With GGA-PBE, we obtain for Ga<sub>5</sub>InP<sub>3</sub>As<sub>3</sub> (P3m1) an electron effective mass of 0.04 electron masses.
With GGA-PBE, we obtain for Cu<sub>2</sub>NiSn intermetallic (Cmcm) ((001)-plane biaxial strain: +0.5%) a lattice constant a of 5.396 Å, a lattice constant b of 9.667 Å, a lattice constant c of 4.311 Å, a density of 8.995 g/cm³, a mean distance to the nearest neighbour of 2.595 Å and a shortest distance from Ni to its first shell of neighbours of 2.642 Å.